DFT results

According to harmonic transition-state theory on RPBE//rev-vdW-DF2, the reaction SiHCl3* → SiHCl2* + Cl* on Si-terminated PtSi(011) (axes b < a < c) precovered with 6.3 Cl per nm² (supercell area of 1.58 nm²) (remark: the layer rearranges into a higher form than its reference, and a lower one may exist; the barrier may be too high, as the path starts above the reactants' lowest state; the surface itself rearranges) has a log10 of the site-normalized backward rate constant in s⁻¹ at unit coverages, 300 °C of 2.9.

At the harmonic transition-state theory on optB88-vdW//rev-vdW-DF2 level, the reaction Rh(CH2CHCH2)(CO)* → Rh(CO)* + CH2CHCH2* on the Al/Rh termination of RhAl(110) precovered by AlCl at 4.9 per nm² (supercell area of 1.01 nm²) (remark: the same calculation in rev-vdW-DF2 missed its lab check on clean surfaces' barriers) shows a log10 of the site-normalized backward rate constant in s⁻¹ at unit coverages, 300 °C of 6.1.

According to harmonic transition-state theory on rev-vdW-DF2, the reaction Ru(PhEt)(chd)* + O* → Ru(PhEt)* + cyclo[CH(O)CH2CH2CHCHCH]* on Ru(10-15) (PhEt: ethylbenzene, chd: 1,3-cyclohexadiene) (remark: this method missed its lab check on barriers; an adsorbate's ring lies on the surface, and has nearly left its metal; the saddle is only one stage's, and another may be higher; the barrier may be too low, as DFT didn't follow the whole path; the barrier may be far too high, as the path may not begin at the reactant's lowest pose; the path may not begin at the reactant's pose; DFT didn't follow the whole path; the saddle is mainly another motion than the bond's breaking) has a log10 of the site-normalized backward rate constant in s⁻¹ at unit coverages, 300 °C of -6.5.

According to harmonic transition-state theory on rev-vdW-DF2, the reaction Co(CO)2* → Co(CO)* + CO* on Al/Co-terminated CoAl(110) precovered with 5.5 AlCl per nm² (0.91 nm² cell) (remark: this method missed its lab check on clean surfaces' barriers; no saddle, as the path falls straight to the products) has a log10 of the site-normalized backward rate constant in s⁻¹ at unit coverages, 300 °C of 9.6.

According to harmonic transition-state theory on rev-vdW-DF2, the reaction NiCp2* → Ni(cyclo[CCHCHCHCH])(Cp)* + H* on Ni(111) (remark: this method missed its lab check on barriers; an adsorbate's ring lies on the surface, and has nearly left its metal) has a log10 of the site-normalized backward rate constant in s⁻¹ at unit coverages, 300 °C of -9.0.

At the harmonic transition-state theory on RPBE//rev-vdW-DF2 level, the migration of the cyclo[C(CH2)CHCHCHCH] ligand from Ir(cyclo[C(CH2)CHCHCHCH])(cod)* onto the Ir(100) surface, leaving Ir(cod)* (cod: 1,5-cyclooctadiene) shows a log10 of the site-normalized backward rate constant in s⁻¹ at unit coverages, 300 °C of -3.2.

At the harmonic transition-state theory on RPBE//rev-vdW-DF2 level, CH3CH2OH* → CH2CH2OH* + H* on Rh(111) with 2.5 Me-amd per nm² (1.57 nm² cell, Me-amd: N,N'-dimethylacetamidinate) shows a log10 of the site-normalized backward rate constant in s⁻¹ at unit coverages, 300 °C of 11.3.

At the harmonic transition-state theory on optB88-vdW//rev-vdW-DF2 level, the reaction Ti(CH3)2Cp2* → Ti(cyclo[CCHCHCHCH])(CH3)2(Cp)* + H* on Si/Ti-terminated Ti5Si3(0001) (remark: the same calculation in rev-vdW-DF2 missed its lab check on barriers; the program warned about an electronic state; an adsorbate's ring lies on the surface, and has nearly left its metal; the barrier may be too low, as DFT didn't follow the whole path) shows a log10 of the site-normalized backward rate constant in s⁻¹ at unit coverages, 300 °C of -3.7.

According to harmonic transition-state theory on rev-vdW-DF2, the elementary step *WOF4 + *Si(CH3)3 → *WOF3 + *SiF(CH3)3 on the W(110) surface (remark: this method missed its lab check on barriers; the path may rise further; only an estimate, as no saddle converged; further bonds break past the saddle) has a log10 of the site-normalized backward rate constant in s⁻¹ at unit coverages, 300 °C of -0.7.

According to harmonic transition-state theory on RPBE//rev-vdW-DF2, the reaction Al(CH3)3* → Al(CH3)2* + CH3* on Al-terminated θ-CuAl2(001) precovered with 2.2 Me-amd per nm² (1.83 nm² cell, Me-amd: N,N'-dimethylacetamidinate) (remark: the layer has a lower arrangement that the search missed) has a log10 of the site-normalized backward rate constant in s⁻¹ at unit coverages, 300 °C of 4.7 and a log10 of the probability of reaction per impinging gas molecule at 300 °C, provided the layer does not block it of -14.8.

At the harmonic transition-state theory on optB88-vdW//rev-vdW-DF2 level, the reaction Al(CH3CH(CH2)CH3)(EtCp)* → Al(CH3CH(CH2)CH3)* + (EtCp)* on Al-terminated NiAl(100) (remark: the same calculation in rev-vdW-DF2 missed its lab check on barriers; no saddle, as the path falls straight to the products) shows a log10 of the site-normalized backward rate constant in s⁻¹ at unit coverages, 300 °C of 0.8.

At the harmonic transition-state theory on optB88-vdW//rev-vdW-DF2 level, the reaction ZrCp2Cl2* + Al(C2H5)2* → ZrCp2Cl* + Al(C2H5)2Cl* on Al-terminated D023-ZrAl3(110) (remark: the same calculation in rev-vdW-DF2 missed its lab check on barriers; only an estimate, as no saddle converged; a reactant or product has no intact minimum) shows a log10 of the site-normalized backward rate constant in s⁻¹ at unit coverages, 300 °C of 3.1.